Computed values

* cubic W<sub>3</sub>Pt (space group Pm-3n), +1% isotropic strain within the (001) plane: EAM (force field) strain energy per atom 5.904 meV/atom, average in-plane stress (σ<sub>xx</sub> + σ<sub>yy</sub>)/2 (tensile > 0) 5.653 GPa
* Ca2BiI (space group P3m1): PBEsol wavenumber of the lowest-lying optical phonon at the Brillouin zone centre (negative if imaginary) 46.51 cm⁻¹, one-third of the trace of the high-frequency dielectric tensor 6.407, long-wavelength refractive index n<sub>∞</sub> averaged over polarisation directions 2.531